Calculated properties

At the r2SCAN+rVV10 level, a corundum-type Ga2O3(10-17) slab shows a γ_surf of 1.8 J m⁻².
At the r2SCAN+rVV10 level, a triclinic gadolinium indium gallium selenide GdIn6GaSe20(10-2) slab in P1, #1 shows a γ_surf of 0.2 J m⁻².
According to r2SCAN+rVV10, the (110) surface of PbCd2Te4 in I-42m (remark: perhaps lowered by a distortion) has a γ_surf of 0.3 J m⁻².
According to DFT (r2SCAN), a tetragonal LiBC(211) slab in I41md, #109 has a γ_surf of 1.0 J m⁻².
At the DFT (r2SCAN) level, an orthorhombic Cs4KVWO4F8(121) slab in Pmm2, #25 shows a γ_surf of 0.2 J m⁻².
At the r2SCAN+rVV10 level, the (011) surface of Sr3BSbN2 in Pnma (remark: perhaps lowered by a distortion) shows a γ_surf of 0.8 J m⁻².
At the DFT (r2SCAN) level, the (100) surface of Bi4Cu4S9 in Pnma shows a γ_surf of 0.2 J m⁻².
At the DFT (r2SCAN) level, an orthorhombic calcium tantalum oxide CaTa2O6(010) slab in Pnma, #62 shows a γ_surf of 1.1 J m⁻².
At the r2SCAN+rVV10 level, a rhombohedral MgSiTe3(0001) slab in R-3, #148 shows a γ_surf of 0.2 J m⁻².
According to DFT (r2SCAN), a hexagonal neodymium yttrium germanide Nd3Y2Ge3(10-11) slab in P63/mcm, #193 has a γ_surf of 1.1 J m⁻².
According to DFT (r2SCAN), a rhombohedral palladium sulfide Pd3S8(10-11) slab in R-3, #148 has a γ_surf of 0.3 J m⁻².
According to DFT (r2SCAN), a tetragonal Ba2Pd3PtTl2In2(113) slab in P-4m2, #115 has a γ_surf of 0.7 J m⁻².
At the r2SCAN+rVV10 level, a trigonal MgAs2O6(10-11) slab in P-31m, #162 shows a γ_surf of 1.2 J m⁻².
At the r2SCAN+rVV10 level, the (001) surface of K2Ti3Te4 in C2/m shows a γ_surf of 0.2 J m⁻².
At the DFT (r2SCAN) level, a low-temperature phase MnBi(11-22) slab shows a γ_surf of 0.6 J m⁻².
At the DFT (r2SCAN) level, a L21 Ni2TiIn(331) slab (NSP calculation) shows a γ_surf of 1.8 J m⁻².